DFT-r2SCAN gives Al$_{10}$MoW (P312) a cell length a of 4.867 Å and a cell length c of 8.823 Å.
DFT-r2SCAN gives Ba$_{3}$N$_{2}$NiO (P4/mmm) a cell length a of 4.051 Å and a cell length c of 9.147 Å.
r2SCAN+rVV10 gives Cd substituting for Sc in ScAlO3 perovskite (Pnma) (1 in 8) a substitution energy of 8.49 eV.
DFT-HSE06 gives a (100) thin film of Hg$_{5}$Mn$_{2}$ (t ≈ 10 Å, outermost Hg atoms replaced with Ag) a density of states within about 0.2 eV of the Fermi energy of 0.377 states/eV per atom, a spin polarisation of the electronic states near the Fermi level of -25.46 % and a maximum atom-resolved spin moment of 4.490 Bohr magnetons.
DFT-PBEsol gives Al substituting for Zn in Mn4ZnN3 (P63/mmc) (16.7% Al) a density of states within about 0.4 eV of the Fermi energy of 0.631 states/eV per atom, a spin polarisation of the electronic states near the Fermi level of -21.60 %, a total spin magnetic moment of the cell of 49.55 Bohr magnetons and a maximum atom-resolved spin moment of 2.273 Bohr magnetons.
HISS gives AgAu$_{6}$Bi$_{5}$In$_{4}$ (Fmmm) a density of states within about 0.4 eV of the Fermi energy of 0.301 states/eV per atom.
DFT-HSE06 predicts that a (010)-oriented surface of N$_{2}$TaY (Pnma) (4.8-Å-thick slab) has a calculated bandgap energy of 0.00 eV.
HISS predicts that arsenic substituting for oxygen (As$_{\mathrm{O}}$) (site 6 of 8) in LaNO$_{2}$Ti (P1) (x_As = 12.5%) has a calculated gap between the highest occupied and lowest unoccupied levels of 1.021 eV, a total spin magnetic moment of the cell of 1 Bohr magnetons and a maximum atom-resolved spin moment of 0.433 Bohr magnetons.
DFT-PBEsol predicts that HT-GePtTi (Pnma) has a cell volume per atom of 15.3 A^3/atom.
DFT-PBEsol predicts that a (101)-oriented surface of Ca$_{3}$Mg$_{4}$ (I4/mmm) (7.4-Å-thick slab) has a density of states within about 0.2 eV of the Fermi energy of 1.035 states/eV per atom.
WC gives mercury substituting for indium (Hg$_{\mathrm{In}}$) in Ag$_{2}$F$_{7}$InMg weberite (1 out of 4) (remark: doubtful: it includes the strain energy of another functional's geometry) a substitution energy of 3.74 eV.
DFT-PBEsol predicts that the (11-20) surface of corundum-type V2O3 (R-3c) (4.8 Å film) (remark: doubtful) has an E$_{surf}$ of 1.51 J m⁻².
DFT-HSE06 gives Al$_{2}$CuTi (R$\bar{3}$m) a density of states within about 0.2 eV of the Fermi energy of 0.580 states/eV per atom.
DFT-PBEsol predicts that the neutral magnesium vacancy (V$_{\mathrm{Mg}}$) (site 1 of 2) in GaMg$_{3}$ (Pmmn) (32 atoms per supercell) has a density of states within about 0.4 eV of the Fermi energy of 0.378 states/eV per atom.
DFT-r2SCAN predicts that a (11$\bar{2}$0)-oriented surface of Au$_{2}$Pt (P$\bar{3}$m1) (7.1-Å-thick slab) has a density of states within about 0.2 eV of the Fermi energy of 0.508 states/eV per atom.
DFT-r2SCAN gives Ir substituting for Pt in Ra2ScPtO6 (Fm-3m) (1 in 4) (remark: doubtful: the cells may be in different spin or electronic states, so their differences needn't come from the stated change) a substitution energy of -2.00 eV.
DFT-PBEsol gives a (100)-oriented surface of Al$_{2}$BaTe$_{4}$ (P4/nbm) (8.4-Å-thick slab) an ionization energy of 5.53 eV.
PBEsol+DMFT predicts that a (001)-oriented surface of CuMn$_{4}$S$_{8}$ (F$\bar{4}$3m) (9.2-Å-thick slab) (remark: not the ground state) has a largest long-lived d-shell local moment in the paramagnetic state of 3.385 Bohr magnetons and a largest unscreened (instantaneous) d-shell local moment of 3.587 Bohr magnetons.
r2SCAN+rVV10 gives oxygen substituting for carbon (O$_{\mathrm{C}}$) (next to 3 Nb and 3 V) in C$_{3}$Nb$_{4}$TaV (P3m1) (1 out of 12) a substitution energy of -2.39 eV.
DD-r2SCANH gives the neutral nitrogen vacancy (V$_{\mathrm{N}}$) (site 6 of 7) in Al$_{8}$N$_{7}$P (Cm) (32 atoms per supercell) (remark: doubtful) a calculated gap between the highest occupied and lowest unoccupied levels of 0.000 eV, a total spin magnetic moment of the cell of 0.500 Bohr magnetons and a maximum atom-resolved spin moment of 0.076 Bohr magnetons.
r2SCAN+SOC gives C$_{2}$GaTa$_{3}$ (P6$_{3}$/mmc) a density of states within about 0.4 eV of the Fermi energy of 0.204 states/eV per atom.
DFT-r2SCAN gives zirconium substituting for calcium (Zr$_{\mathrm{Ca}}$) in BaCaInZn (F$\bar{4}$3m) (1 out of 8) (remark: doubtful) a substitution energy of 1.08 eV.
DFT-HSE06 gives Ge substituting for Se in beta-GaSe (P63/mmc) (1 in 16) (remark: doubtful: it includes the strain energy of another functional's geometry) a substitution energy of 3.05 eV.
r2SCAN+SOC gives gold substituting for molybdenum (Au$_{\mathrm{Mo}}$) in Al$_{5}$Mo (P6$_{3}$22) (1 out of 8) (remark: doubtful: it includes the strain energy of another functional's geometry) a substitution energy of 1.74 eV.
DFT (LDA) gives a (111) thin film of CmPd$_{3}$ (~7 Å thick, outermost Cm replaced by Hf) a magnetization M of 0.58 μB/atom.
DFT-PBEsol predicts that CrNb$_{3}$ (C2/m) has a cell volume per atom of 16.0 A^3/atom.
DFT-HSE06 predicts that a (100)-oriented surface of tetragonal BMo (7.8-Å-thick slab) (remark: doubtful: it includes the strain energy of another functional's geometry) has an E$_{surf}$ of 4.08 J m⁻².
BEEF-vdW gives the (11-20) surface of SrGeF6 (R-3m) (7.1 Å film) an ionization energy of 9.82 eV.
DFT-PBEsol gives a neutral Br vacancy (14-fold site) in Cs3Li2Br5 (Imm2) (30-atom cell) a total spin magnetic moment of the cell of 0.907 Bohr magnetons and a maximum atom-resolved spin moment of 0.048 Bohr magnetons.
DFT-HSE06 predicts that a neutral zirconium-on-tellurium antisite (Zr$_{\mathrm{Te}}$) in a sheet of TeZr (36 atoms per supercell) (remark: doubtful) has an ionization energy of 3.82 eV.
DFT-r2SCAN gives nitrogen substituting for oxygen (N$_{\mathrm{O}}$) (site 2 of 4) in monoclinic BaLiO$_{4}$P (1 out of 24) a substitution energy of 5.33 eV.
DFT-r2SCAN predicts that bismuth substituting for calcium (Bi$_{\mathrm{Ca}}$) in C$_{2}$CaMnO$_{6}$ (R$\bar{3}$) (1 out of 4) has a total spin magnetic moment of the cell of 21 Bohr magnetons and a maximum atom-resolved spin moment of 4.571 Bohr magnetons.